| compound | symmetry | theory | elastic shear modulus [GPa] | E [GPa] | lab value |
|---|---|---|---|---|---|
| MgNiO2 | #166 | r2SCAN+U | 121 | 300 | - |
| GdGa2 | #131 | r²SCAN | 59.3 | 143 | - |
| Pb2IBrF2 | #99 | r2SCAN+rVV10 | 17 | 44 | - |
| Sc3Pd2CuAl3 | #189 | r²SCAN | 38 | 103 | - |
| RbSn2Ta3O10 | #38 | r²SCAN | 21.1 | 59 | - |
| rubidium disilicate | #14 | r2SCAN+rVV10 | 13 | 34 | Rb2Si2O5 (amorphous): shear modulus = 13.9 GPa |
| K2NaAlAs2 | #72 | GGA-PBE | 14.4 | 35 | - |
| LuIr2B | #180 | GGA-PBE | 27 | 78 | - |